First-principles data

- β-Si3N4 (P63/m), Fe on Si's site, in the growth that favours it most, with chemical potentials relative to the elements of 0 eV for Fe and -1.6 eV for Si: r2SCAN with HSE06 band edges (remark: an unsure finite-size correction; not checked against measurements) defect formation energy ΔH_D,q (q = -3, E_F = E_V) 14.77 eV, defect formation energy ΔH_D,q (q = -4, E_F = E_V) 20.79 eV
- adsorbed CH2NH2 on the Si-terminated (011) facet of IrSi (axes chosen so that b < a < c): RPBE//rev-vdW-DF2 (remark: the same calculation in rev-vdW-DF2 missed its lab check) formation energy (gas-phase references: CH4, NH3, H2) 1.09 eV
- Pt(C2H5)(acac) + Zn(C2H5)(acac) product channel of the gas-phase Pt(acac)2 + Zn(C2H5)2 reaction, acac: acetylacetonate: PBE0-D3(BJ)//ωB97X-D3(BJ) (remark: not checked against measurements) ΔH‡(298 K) relative to separated reactants on the singlet surface 83.0 kJ/mol
- amorphous TiO2 with 4.1 OH per nm², reaction O-H* + MoO2Cl2 → O-MoO2Cl* + HCl at a full inhibitor layer of ethanol (bound by EtOH + OH* → C2H5O* + H2O; 4.1 per nm²), less one molecule per cell,, 1.46 nm² cell, gas at 10 Pa: transition-state theory on HSE06-D3(BJ)//r2SCAN+rVV10 (remark: not checked against measurements; from a constrained structure, not a true saddle; one patch of a glass that a learned potential made; the products lie above the transition state; with estimated vibrations) common logarithm of the net per-site reaction rate in s⁻¹ at 250 °C, competition from other reactions ignored -0.1, common logarithm of the net per-site reaction rate in s⁻¹ at 400 °C, competition from other reactions ignored 1.0, common logarithm of the net per-site reaction rate in s⁻¹ at 550 °C, competition from other reactions ignored 1.0
- gaseous MoCl(OH)⁺, quartet, cation of: chloro(hydroxo)molybdenum: ωB97X-D3(BJ) Hirshfeld atomic charge of Mo 0.99 e, Hirshfeld atomic charge of Cl -0.01 e, charge on the hydroxy group from Hirshfeld population analysis 0.02 e, Hirshfeld spin density on Mo 2.90, Hirshfeld spin density on Cl 0.07, Hirshfeld spin population on the hydroxo ligand 0.03
- bond scission of adsorbed CH3C(CH)OH that gives CH3C(CH)O* and H* on iridium (211): rev-vdW-DF2 (remark: the barrier may be too low, as DFT didn't follow the whole path) O–H distance in the transition state, breaking bond 1.59 Å, magnitude of the TS imaginary frequency with the slab atoms held fixed 140 cm^-1, net charge on the adsorbate at the saddle point (Bader partitioning) -0.19 e, zero-point energy correction to the forward activation energy -0.19 eV
- Al(CH3CH(CH2)CH3)3 adsorbed on Al-terminated θ-CuAl2(001): rev-vdW-DF2 (remark: some starts fell apart, so it may be short-lived) zero-point energy change on adsorption (ΔZPE) 0 eV, Bader charge on the adsorbate (net) -0.31 e, adsorption-induced work function shift Δφ for a surface area of 1.83 nm² per adsorbate -0.12 eV, highest unscaled harmonic adsorbate frequency ω_max 3007 cm^-1
- gaseous Fe(CO)4(NH3), name: amminetetracarbonyliron: B2GP-PLYP-D3(BJ)//ωB97X-D3(BJ) (remark: not checked against measurements; the double hybrid and the other functionals disagree; spin-contaminated) adiabatic EA with the anion optimized to a complex of weakly interacting fragments -0.07 eV
- Pb-substituted polar orthorhombic Hf0.5Zr0.5O2 with Pb on 3.12% of cation sites and 1.56% of the O sites vacant to compensate it, σ = 0, Zr16Hf15PbO63 SQS (one configuration), lowest path found for P reversal of 32 f.u., no constraint on the path: r2SCAN (remark: not checked against measurements; the saddle is unconfirmed) ΔE_sw (switching barrier) 47.3 meV per formula unit
- α-cristobalite SiO2(101) with 4.9 single silanols per nm², band of the O-H stretch of hydrogen-bonded OH bonded to Si (the higher in wavenumber of 2 such; one mode per cell) at the reacting site after the step O-H* + Mo(NtBu)2(NMe2)2 → O-Mo(NtBu)2(NMe2)* + HNMe2, 1.6 nm² cell: PBEsol (remark: not checked against measurements; the product may have lower forms) I_IR per cell (E ⊥ surface) 19 km/mol
- NH3(ads) → NH2(ads) + H(ads) on hexagonal MoSi2(10-11) (Si termination): optB88-vdW//rev-vdW-DF2 (remark: not checked against measurements) reaction energy E_rxn, non-interacting separate adsorbates -0.79 eV
- acetylacetone (enol) adsorbed on amorphous HfO2 with 6.7 OH per nm², not dissociated, surface concentration 0.84E14 cm-2: ωB97M-V//r2SCAN+rVV10 (remark: not checked against measurements; one small patch, and a learned potential made the glass) adsorption energy (negative if bound) -1.53 eV
- antimony replacing a dangling-bond silicon atom back-bonded to three carbon atoms close to the interface of SiO2 with the polar surfaces of 4H-SiC, Si-face (0001) 4H-SiC under study at interface 1 with SiO2, defect depth 0.8 Å in the 4H-SiC: HSE06 (remark: one site in one model; not checked against measurements) passivation reaction energy (negative if exothermic) exchanging atoms with rhombohedral Sb and Si (Fermi level at mid-gap of 4H-SiC) 1.08 eV
- gaseous OsOCl, name: chlorooxoosmium: ωB97M-V//ωB97X-D3(BJ) (remark: not checked against measurements) IE_v 9.44 eV, vertical electron affinity (VEA) 1.98 eV
- threefold-coordinated Si atom with one dangling bond and three Si neighbours, near the interface between HfO2 and Si(001), 0.6 Å into the Si from interface 1, the upper (001) face of Si against HfO2, total charge 0, reaction: Si-H → H in one of that atom's back bonds: r2SCAN (remark: one path at one site in one model; only H's modes are counted; the same calculation in HSE06 missed its lab check) ΔZPE of the forward barrier for H -0.052 eV, zero-point correction to the forward migration or reaction barrier for ²H -0.037 eV, ZPVE correction to the reverse reaction barrier with H -0.018 eV, ΔE_ZPE,rev (D) -0.013 eV, ZPE correction to the reaction energy (H) -0.034 eV, ZPE correction to the reaction energy (D) -0.024 eV
- binding of the CH2N5⁻ anion to [In(CH3N5)(OH)(H2O)4]²⁺ yielding [In(CH2N5)(CH3N5)(OH)(H2O)3]⁺ + H2O in water, ligand, in any protonation state: 5-aminotetrazolate: r2SCAN-D4/SMD//B3LYP-D4 with 12 explicit outer waters (remark: the same calculation in ωB97M-V/SMD missed its lab check; the method's mean absolute error on like measurements is 1.9 log units) log10 K_assoc at T = 25 °C 2.9